Relaxed structures from a DFT study of NH2 adsorbed on Ir(111) precovered with 1.2 (Cp) per nm²

They can include metastable forms and reference structures, such as a clean host or a free molecule. Learned potentials proposed many of the starting structures, and made any amorphous part.

A slab (C10H12Ir150N), relaxed in rev-vdW-DF2 with the first 100 atoms held:
173
Lattice="13.643 0 0 -6.8215 11.8152 0 0 0 27.5" pbc="T T F"
Ir 1.364 0.788 6
Ir 4.093 0.788 6
Ir 6.821 0.788 6
Ir 9.55 0.788 6
Ir 12.279 0.788 6
Ir 0 3.151 6
Ir 2.729 3.151 6
Ir 5.457 3.151 6
Ir 8.186 3.151 6
Ir 10.914 3.151 6
Ir -1.364 5.514 6
Ir 1.364 5.514 6
Ir 4.093 5.514 6
Ir 6.822 5.514 6
Ir 9.55 5.514 6
Ir -2.729 7.877 6
Ir 0 7.877 6
Ir 2.729 7.877 6
Ir 5.457 7.877 6
Ir 8.186 7.877 6
Ir -4.093 10.24 6
Ir -1.364 10.24 6
Ir 1.364 10.24 6
Ir 4.093 10.24 6
Ir 6.822 10.24 6
Ir 0 0 8.228
Ir 2.729 0 8.228
Ir 5.457 0 8.228
Ir 8.186 0 8.228
Ir 10.914 0 8.228
Ir -1.364 2.363 8.228
Ir 1.364 2.363 8.228
Ir 4.093 2.363 8.228
Ir 6.822 2.363 8.228
Ir 9.55 2.363 8.228
Ir -2.729 4.726 8.228
Ir 0 4.726 8.228
Ir 2.729 4.726 8.228
Ir 5.457 4.726 8.228
Ir 8.186 4.726 8.228
Ir -4.093 7.089 8.228
Ir -1.364 7.089 8.228
Ir 1.364 7.089 8.228
Ir 4.093 7.089 8.228
Ir 6.821 7.089 8.228
Ir -5.457 9.452 8.228
Ir -2.729 9.452 8.228
Ir 0 9.452 8.228
Ir 2.729 9.452 8.228
Ir 5.457 9.452 8.228
Ir 0 1.575 10.456
Ir 2.729 1.575 10.456
Ir 5.457 1.575 10.456
Ir 8.186 1.575 10.456
Ir 10.914 1.575 10.456
Ir -1.364 3.938 10.456
Ir 1.364 3.938 10.456
Ir 4.093 3.938 10.456
Ir 6.822 3.938 10.456
Ir 9.55 3.938 10.456
Ir -2.729 6.301 10.456
Ir 0 6.301 10.456
Ir 2.729 6.301 10.456
Ir 5.457 6.301 10.456
Ir 8.186 6.301 10.456
Ir -4.093 8.665 10.456
Ir -1.364 8.665 10.456
Ir 1.364 8.665 10.456
Ir 4.093 8.665 10.456
Ir 6.821 8.665 10.456
Ir -5.457 11.027 10.456
Ir -2.729 11.027 10.456
Ir 0 11.027 10.456
Ir 2.729 11.027 10.456
Ir 5.457 11.027 10.456
Ir 1.364 0.788 12.684
Ir 4.093 0.788 12.684
Ir 6.821 0.788 12.684
Ir 9.55 0.788 12.684
Ir 12.279 0.788 12.684
Ir 0 3.151 12.684
Ir 2.729 3.151 12.684
Ir 5.457 3.151 12.684
Ir 8.186 3.151 12.684
Ir 10.914 3.151 12.684
Ir -1.364 5.514 12.684
Ir 1.364 5.514 12.684
Ir 4.093 5.514 12.684
Ir 6.822 5.514 12.684
Ir 9.55 5.514 12.684
Ir -2.729 7.877 12.684
Ir 0 7.877 12.684
Ir 2.729 7.877 12.684
Ir 5.457 7.877 12.684
Ir 8.186 7.877 12.684
Ir -4.093 10.24 12.684
Ir -1.364 10.24 12.684
Ir 1.364 10.24 12.684
Ir 4.093 10.24 12.684
Ir 6.822 10.24 12.684
Ir 0.009 0 14.905
Ir 2.735 0.002 14.919
Ir 8.187 0 14.902
Ir 10.918 0.006 14.904
Ir 4.084 2.349 14.917
Ir 6.836 2.349 14.928
Ir 1.375 2.358 14.924
Ir 9.553 2.361 14.889
Ir 12.265 2.352 14.926
Ir -2.714 4.729 14.882
Ir 0.006 4.728 14.904
Ir 2.731 4.732 14.915
Ir 5.452 4.72 14.891
Ir 8.183 4.73 14.883
Ir -4.089 7.097 14.894
Ir -1.353 7.088 14.904
Ir 1.366 7.085 14.916
Ir 4.075 7.075 14.909
Ir 6.82 7.092 14.893
Ir 0.016 9.445 14.92
Ir 2.716 9.433 14.893
Ir -5.45 9.464 14.902
Ir -2.72 9.47 14.917
Ir 5.456 9.451 14.899
Ir -1.376 11.807 14.917
Ir 9.55 4.013 17.044
Ir 4.129 8.677 17.046
Ir 2.733 10.981 17.039
Ir -0.046 1.587 17.064
Ir 5.506 1.593 17.062
Ir -1.382 3.942 17.081
Ir 1.36 3.92 17.058
Ir 4.119 3.95 17.072
Ir 6.828 3.952 17.076
Ir -2.736 6.3 17.076
Ir 5.484 6.286 17.073
Ir 8.179 6.308 17.082
Ir -4.095 8.625 17.058
Ir -1.38 8.669 17.056
Ir 6.81 8.657 17.078
Ir -5.486 11.007 17.144
Ir 0.018 11.031 17.077
Ir 5.454 11.015 17.08
Ir 8.201 1.599 17.178
Ir 10.903 1.593 17.185
Ir -0.033 6.279 17.155
Ir 2.72 1.596 17.27
Ir 2.752 6.272 17.272
Ir 1.358 8.677 17.277
Ir -2.712 11.006 17.276
N 9.55 1.568 18.787
C 0.487 6.568 19.2
C -4.987 11.297 19.195
C 2.028 0.962 19.274
C 3.433 1.267 19.315
C 1.864 5.99 19.276
C 2.835 7.049 19.315
C 0.69 8.048 19.279
C 2.097 8.343 19.317
C -3.608 10.726 19.277
C -2.643 11.791 19.318
H 9.554 0.727 19.369
H 9.548 2.41 19.372
H 1.25 1.618 19.667
H 2.042 4.99 19.674
H -0.079 8.708 19.683
H -3.428 9.725 19.674
H 3.856 2.17 19.756
H -0.288 6.125 19.837
H 3.831 6.957 19.751
H 2.528 9.242 19.757
H -5.763 10.848 19.825
H -1.65 11.709 19.759

A slab (C10H12Ir150N), relaxed in rev-vdW-DF2 with the first 100 atoms held:
173
Lattice="13.643 0 0 -6.8215 11.8152 0 0 0 27.5" pbc="T T F"
Ir 1.364 0.788 6
Ir 4.093 0.788 6
Ir 6.821 0.788 6
Ir 9.55 0.788 6
Ir 12.279 0.788 6
Ir 0 3.151 6
Ir 2.729 3.151 6
Ir 5.457 3.151 6
Ir 8.186 3.151 6
Ir 10.914 3.151 6
Ir -1.364 5.514 6
Ir 1.364 5.514 6
Ir 4.093 5.514 6
Ir 6.822 5.514 6
Ir 9.55 5.514 6
Ir -2.729 7.877 6
Ir 0 7.877 6
Ir 2.729 7.877 6
Ir 5.457 7.877 6
Ir 8.186 7.877 6
Ir -4.093 10.24 6
Ir -1.364 10.24 6
Ir 1.364 10.24 6
Ir 4.093 10.24 6
Ir 6.822 10.24 6
Ir 0 0 8.228
Ir 2.729 0 8.228
Ir 5.457 0 8.228
Ir 8.186 0 8.228
Ir 10.914 0 8.228
Ir -1.364 2.363 8.228
Ir 1.364 2.363 8.228
Ir 4.093 2.363 8.228
Ir 6.822 2.363 8.228
Ir 9.55 2.363 8.228
Ir -2.729 4.726 8.228
Ir 0 4.726 8.228
Ir 2.729 4.726 8.228
Ir 5.457 4.726 8.228
Ir 8.186 4.726 8.228
Ir -4.093 7.089 8.228
Ir -1.364 7.089 8.228
Ir 1.364 7.089 8.228
Ir 4.093 7.089 8.228
Ir 6.821 7.089 8.228
Ir -5.457 9.452 8.228
Ir -2.729 9.452 8.228
Ir 0 9.452 8.228
Ir 2.729 9.452 8.228
Ir 5.457 9.452 8.228
Ir 0 1.575 10.456
Ir 2.729 1.575 10.456
Ir 5.457 1.575 10.456
Ir 8.186 1.575 10.456
Ir 10.914 1.575 10.456
Ir -1.364 3.938 10.456
Ir 1.364 3.938 10.456
Ir 4.093 3.938 10.456
Ir 6.822 3.938 10.456
Ir 9.55 3.938 10.456
Ir -2.729 6.301 10.456
Ir 0 6.301 10.456
Ir 2.729 6.301 10.456
Ir 5.457 6.301 10.456
Ir 8.186 6.301 10.456
Ir -4.093 8.665 10.456
Ir -1.364 8.665 10.456
Ir 1.364 8.665 10.456
Ir 4.093 8.665 10.456
Ir 6.821 8.665 10.456
Ir -5.457 11.027 10.456
Ir -2.729 11.027 10.456
Ir 0 11.027 10.456
Ir 2.729 11.027 10.456
Ir 5.457 11.027 10.456
Ir 1.364 0.788 12.684
Ir 4.093 0.788 12.684
Ir 6.821 0.788 12.684
Ir 9.55 0.788 12.684
Ir 12.279 0.788 12.684
Ir 0 3.151 12.684
Ir 2.729 3.151 12.684
Ir 5.457 3.151 12.684
Ir 8.186 3.151 12.684
Ir 10.914 3.151 12.684
Ir -1.364 5.514 12.684
Ir 1.364 5.514 12.684
Ir 4.093 5.514 12.684
Ir 6.822 5.514 12.684
Ir 9.55 5.514 12.684
Ir -2.729 7.877 12.684
Ir 0 7.877 12.684
Ir 2.729 7.877 12.684
Ir 5.457 7.877 12.684
Ir 8.186 7.877 12.684
Ir -4.093 10.24 12.684
Ir -1.364 10.24 12.684
Ir 1.364 10.24 12.684
Ir 4.093 10.24 12.684
Ir 6.822 10.24 12.684
Ir 5.453 0.003 14.884
Ir -1.356 2.35 14.887
Ir 1.37 2.373 14.911
Ir 4.09 2.386 14.903
Ir 6.819 2.367 14.886
Ir 9.553 2.36 14.892
Ir -2.724 4.724 14.894
Ir 0.016 4.706 14.901
Ir 2.73 4.722 14.918
Ir 5.44 4.721 14.918
Ir 8.184 4.73 14.894
Ir -4.09 7.091 14.892
Ir -1.357 7.093 14.902
Ir 1.376 7.089 14.92
Ir 4.087 7.087 14.927
Ir 6.819 7.106 14.919
Ir -2.709 9.441 14.922
Ir 0.006 9.448 14.894
Ir 2.724 9.431 14.944
Ir 5.454 9.448 14.921
Ir 8.172 9.439 14.912
Ir -4.1 11.813 14.902
Ir 1.378 11.811 14.888
Ir 4.11 11.8 14.919
Ir 6.813 11.797 14.908
Ir -0.04 6.246 17.023
Ir 5.498 6.277 17.049
Ir -0.002 11.107 17.05
Ir 2.739 1.529 17.051
Ir -0.024 1.579 17.07
Ir 5.471 1.57 17.067
Ir 8.191 1.591 17.077
Ir 10.905 1.594 17.076
Ir -1.387 3.918 17.072
Ir 6.846 3.926 17.072
Ir 9.553 3.942 17.086
Ir -2.738 6.29 17.083
Ir 2.716 6.303 17.145
Ir 8.211 6.288 17.076
Ir -4.059 8.646 17.074
Ir 4.073 8.661 17.141
Ir -5.42 11.042 17.053
Ir -2.724 11.033 17.073
Ir 2.692 11.06 17.062
Ir -1.362 8.677 17.183
Ir 1.332 8.691 17.168
Ir 1.329 3.913 17.277
Ir 4.124 3.928 17.277
Ir 6.849 8.642 17.278
Ir 5.448 11.059 17.268
N -0.009 8.647 18.79
C 2.712 5.722 19.197
C 4.576 8.954 19.194
C 1.989 3.435 19.312
C 3.479 3.448 19.313
C 1.535 4.799 19.278
C 3.906 4.821 19.277
C 5.955 8.379 19.277
C 6.922 9.443 19.314
C 4.774 10.435 19.273
C 6.179 10.733 19.312
H -0.028 7.807 19.374
H -0.025 9.488 19.376
H 0.576 5.119 19.689
H 4.858 5.161 19.687
H 6.143 7.386 19.688
H 4.002 11.095 19.671
H 1.425 2.612 19.751
H 4.058 2.635 19.751
H 2.703 6.605 19.848
H 3.804 8.519 19.84
H 7.916 9.355 19.755
H 6.601 11.638 19.75

A slab (C10H12Ir150N), relaxed in rev-vdW-DF2 with the first 100 atoms held:
173
Lattice="13.643 0 0 -6.8215 11.8152 0 0 0 27.5" pbc="T T F"
Ir 1.364 0.788 6
Ir 4.093 0.788 6
Ir 6.821 0.788 6
Ir 9.55 0.788 6
Ir 12.279 0.788 6
Ir 0 3.151 6
Ir 2.729 3.151 6
Ir 5.457 3.151 6
Ir 8.186 3.151 6
Ir 10.914 3.151 6
Ir -1.364 5.514 6
Ir 1.364 5.514 6
Ir 4.093 5.514 6
Ir 6.822 5.514 6
Ir 9.55 5.514 6
Ir -2.729 7.877 6
Ir 0 7.877 6
Ir 2.729 7.877 6
Ir 5.457 7.877 6
Ir 8.186 7.877 6
Ir -4.093 10.24 6
Ir -1.364 10.24 6
Ir 1.364 10.24 6
Ir 4.093 10.24 6
Ir 6.822 10.24 6
Ir 0 0 8.228
Ir 2.729 0 8.228
Ir 5.457 0 8.228
Ir 8.186 0 8.228
Ir 10.914 0 8.228
Ir -1.364 2.363 8.228
Ir 1.364 2.363 8.228
Ir 4.093 2.363 8.228
Ir 6.822 2.363 8.228
Ir 9.55 2.363 8.228
Ir -2.729 4.726 8.228
Ir 0 4.726 8.228
Ir 2.729 4.726 8.228
Ir 5.457 4.726 8.228
Ir 8.186 4.726 8.228
Ir -4.093 7.089 8.228
Ir -1.364 7.089 8.228
Ir 1.364 7.089 8.228
Ir 4.093 7.089 8.228
Ir 6.821 7.089 8.228
Ir -5.457 9.452 8.228
Ir -2.729 9.452 8.228
Ir 0 9.452 8.228
Ir 2.729 9.452 8.228
Ir 5.457 9.452 8.228
Ir 0 1.575 10.456
Ir 2.729 1.575 10.456
Ir 5.457 1.575 10.456
Ir 8.186 1.575 10.456
Ir 10.914 1.575 10.456
Ir -1.364 3.938 10.456
Ir 1.364 3.938 10.456
Ir 4.093 3.938 10.456
Ir 6.822 3.938 10.456
Ir 9.55 3.938 10.456
Ir -2.729 6.301 10.456
Ir 0 6.301 10.456
Ir 2.729 6.301 10.456
Ir 5.457 6.301 10.456
Ir 8.186 6.301 10.456
Ir -4.093 8.665 10.456
Ir -1.364 8.665 10.456
Ir 1.364 8.665 10.456
Ir 4.093 8.665 10.456
Ir 6.821 8.665 10.456
Ir -5.457 11.027 10.456
Ir -2.729 11.027 10.456
Ir 0 11.027 10.456
Ir 2.729 11.027 10.456
Ir 5.457 11.027 10.456
Ir 1.364 0.788 12.684
Ir 4.093 0.788 12.684
Ir 6.821 0.788 12.684
Ir 9.55 0.788 12.684
Ir 12.279 0.788 12.684
Ir 0 3.151 12.684
Ir 2.729 3.151 12.684
Ir 5.457 3.151 12.684
Ir 8.186 3.151 12.684
Ir 10.914 3.151 12.684
Ir -1.364 5.514 12.684
Ir 1.364 5.514 12.684
Ir 4.093 5.514 12.684
Ir 6.822 5.514 12.684
Ir 9.55 5.514 12.684
Ir -2.729 7.877 12.684
Ir 0 7.877 12.684
Ir 2.729 7.877 12.684
Ir 5.457 7.877 12.684
Ir 8.186 7.877 12.684
Ir -4.093 10.24 12.684
Ir -1.364 10.24 12.684
Ir 1.364 10.24 12.684
Ir 4.093 10.24 12.684
Ir 6.822 10.24 12.684
Ir 2.729 0 14.893
Ir 5.457 0.016 14.912
Ir 8.186 0.008 14.91
Ir -1.365 2.379 14.924
Ir 1.366 2.356 14.888
Ir 4.113 2.355 14.903
Ir 6.821 2.366 14.915
Ir 9.542 2.362 14.91
Ir -0.004 4.726 14.888
Ir 2.74 4.728 14.893
Ir 5.472 4.721 14.909
Ir 8.165 4.722 14.921
Ir 10.915 4.72 14.907
Ir -1.357 7.085 14.901
Ir 1.353 7.079 14.919
Ir 4.087 7.108 14.918
Ir 6.81 7.095 14.903
Ir 9.536 7.094 14.878
Ir 2.738 9.443 14.915
Ir -2.732 9.454 14.896
Ir 0 9.454 14.898
Ir 5.448 9.457 14.917
Ir 8.168 9.455 14.904
Ir 4.103 11.813 14.915
Ir 6.8 11.811 14.918
Ir 4.069 3.954 17.047
Ir -2.786 6.345 17.039
Ir 0.015 1.598 17.081
Ir 2.716 1.56 17.069
Ir 10.924 1.609 17.075
Ir 1.419 3.904 17.051
Ir 9.575 3.961 17.067
Ir 2.712 6.282 17.078
Ir 5.448 6.288 17.054
Ir 8.191 6.326 17.074
Ir 1.329 8.647 17.076
Ir -4.092 8.668 17.077
Ir -1.376 8.668 17.085
Ir 6.841 8.656 17.148
Ir -2.745 11.008 17.081
Ir -0.003 10.985 17.06
Ir 2.699 11.037 17.052
Ir -5.428 11.052 17.059
Ir 8.214 1.561 17.152
Ir -1.347 3.951 17.179
Ir 0 6.285 17.175
Ir 5.44 1.548 17.262
Ir 6.834 3.967 17.272
Ir 4.067 8.645 17.271
Ir 5.466 11.061 17.266
N -0.705 5.14 18.786
C 7.696 1.859 19.194
C 6.329 8.95 19.194
C 6.318 1.279 19.269
C 5.348 2.339 19.309
C 7.494 3.339 19.273
C 6.086 3.633 19.312
C 4.948 8.382 19.274
C 3.986 9.45 19.312
C 6.139 10.431 19.271
C 4.735 10.738 19.311
H 0.021 4.722 19.375
H -1.434 5.568 19.363
H 6.139 0.278 19.665
H 4.352 2.244 19.741
H 8.262 4 19.678
H 4.76 7.386 19.679
H 2.99 9.364 19.749
H 6.915 11.087 19.669
H 4.319 11.646 19.75
H 8.465 1.419 19.841
H 5.658 4.534 19.753
H 7.104 8.503 19.829

A slab (C10H12Ir150N), relaxed in rev-vdW-DF2 with the first 100 atoms held:
173
Lattice="13.643 0 0 -6.8215 11.8152 0 0 0 27.5" pbc="T T F"
Ir 1.364 0.788 6
Ir 4.093 0.788 6
Ir 6.821 0.788 6
Ir 9.55 0.788 6
Ir 12.279 0.788 6
Ir 0 3.151 6
Ir 2.729 3.151 6
Ir 5.457 3.151 6
Ir 8.186 3.151 6
Ir 10.914 3.151 6
Ir -1.364 5.514 6
Ir 1.364 5.514 6
Ir 4.093 5.514 6
Ir 6.822 5.514 6
Ir 9.55 5.514 6
Ir -2.729 7.877 6
Ir 0 7.877 6
Ir 2.729 7.877 6
Ir 5.457 7.877 6
Ir 8.186 7.877 6
Ir -4.093 10.24 6
Ir -1.364 10.24 6
Ir 1.364 10.24 6
Ir 4.093 10.24 6
Ir 6.822 10.24 6
Ir 0 0 8.228
Ir 2.729 0 8.228
Ir 5.457 0 8.228
Ir 8.186 0 8.228
Ir 10.914 0 8.228
Ir -1.364 2.363 8.228
Ir 1.364 2.363 8.228
Ir 4.093 2.363 8.228
Ir 6.822 2.363 8.228
Ir 9.55 2.363 8.228
Ir -2.729 4.726 8.228
Ir 0 4.726 8.228
Ir 2.729 4.726 8.228
Ir 5.457 4.726 8.228
Ir 8.186 4.726 8.228
Ir -4.093 7.089 8.228
Ir -1.364 7.089 8.228
Ir 1.364 7.089 8.228
Ir 4.093 7.089 8.228
Ir 6.821 7.089 8.228
Ir -5.457 9.452 8.228
Ir -2.729 9.452 8.228
Ir 0 9.452 8.228
Ir 2.729 9.452 8.228
Ir 5.457 9.452 8.228
Ir 0 1.575 10.456
Ir 2.729 1.575 10.456
Ir 5.457 1.575 10.456
Ir 8.186 1.575 10.456
Ir 10.914 1.575 10.456
Ir -1.364 3.938 10.456
Ir 1.364 3.938 10.456
Ir 4.093 3.938 10.456
Ir 6.822 3.938 10.456
Ir 9.55 3.938 10.456
Ir -2.729 6.301 10.456
Ir 0 6.301 10.456
Ir 2.729 6.301 10.456
Ir 5.457 6.301 10.456
Ir 8.186 6.301 10.456
Ir -4.093 8.665 10.456
Ir -1.364 8.665 10.456
Ir 1.364 8.665 10.456
Ir 4.093 8.665 10.456
Ir 6.821 8.665 10.456
Ir -5.457 11.027 10.456
Ir -2.729 11.027 10.456
Ir 0 11.027 10.456
Ir 2.729 11.027 10.456
Ir 5.457 11.027 10.456
Ir 1.364 0.788 12.684
Ir 4.093 0.788 12.684
Ir 6.821 0.788 12.684
Ir 9.55 0.788 12.684
Ir 12.279 0.788 12.684
Ir 0 3.151 12.684
Ir 2.729 3.151 12.684
Ir 5.457 3.151 12.684
Ir 8.186 3.151 12.684
Ir 10.914 3.151 12.684
Ir -1.364 5.514 12.684
Ir 1.364 5.514 12.684
Ir 4.093 5.514 12.684
Ir 6.822 5.514 12.684
Ir 9.55 5.514 12.684
Ir -2.729 7.877 12.684
Ir 0 7.877 12.684
Ir 2.729 7.877 12.684
Ir 5.457 7.877 12.684
Ir 8.186 7.877 12.684
Ir -4.093 10.24 12.684
Ir -1.364 10.24 12.684
Ir 1.364 10.24 12.684
Ir 4.093 10.24 12.684
Ir 6.822 10.24 12.684
Ir 8.192 0.001 14.898
Ir 10.918 0.001 14.904
Ir 1.358 2.359 14.904
Ir 4.096 2.358 14.901
Ir 6.841 2.353 14.921
Ir 9.554 2.359 14.89
Ir 12.262 2.35 14.929
Ir -2.716 4.731 14.884
Ir 0.003 4.737 14.908
Ir 2.726 4.739 14.91
Ir 5.455 4.725 14.891
Ir 8.182 4.734 14.89
Ir -4.087 7.111 14.917
Ir -1.352 7.08 14.916
Ir 1.364 7.081 14.916
Ir 4.083 7.073 14.916
Ir 6.824 7.1 14.904
Ir -2.739 9.445 14.912
Ir 0.007 9.441 14.906
Ir 2.726 9.434 14.887
Ir 5.464 9.447 14.908
Ir -5.453 9.452 14.918
Ir -6.809 11.804 14.915
Ir -4.104 11.8 14.906
Ir -1.362 11.808 14.901
Ir 9.553 4.001 17.046
Ir 2.731 10.97 17.042
Ir -0.013 1.589 17.078
Ir 2.735 1.595 17.077
Ir 5.47 1.573 17.082
Ir -1.388 3.931 17.08
Ir 1.366 3.895 17.052
Ir 4.116 3.921 17.073
Ir 6.82 3.939 17.077
Ir -2.728 6.286 17.074
Ir 5.471 6.273 17.077
Ir 8.176 6.266 17.064
Ir -1.37 8.678 17.052
Ir 4.112 8.672 17.053
Ir 6.795 8.65 17.149
Ir -0.002 11.031 17.08
Ir 5.429 11.039 17.063
Ir -2.691 11.053 17.054
Ir 8.194 1.591 17.171
Ir 10.893 1.591 17.184
Ir 1.364 8.685 17.156
Ir -0.029 6.287 17.27
Ir 2.759 6.284 17.268
Ir -4.078 8.648 17.27
Ir -5.466 11.059 17.265
N 9.536 1.554 18.788
C 1.366 8.081 19.199
C 7.308 8.946 19.196
C 0.627 5.801 19.312
C 2.116 5.805 19.311
C 0.183 7.168 19.277
C 2.553 7.174 19.275
C 8.69 8.38 19.275
C -3.994 9.45 19.314
C 7.496 10.428 19.274
C -4.744 10.737 19.313
H 9.533 0.709 19.365
H 9.528 2.392 19.376
H 0.056 4.979 19.744
H 2.692 4.986 19.742
H 8.876 7.382 19.675
H -0.772 7.502 19.685
H 3.509 7.514 19.675
H 6.721 11.085 19.67
H -4.325 11.645 19.748
H 6.54 8.496 19.837
H 1.364 8.97 19.841
H -2.999 9.373 19.751
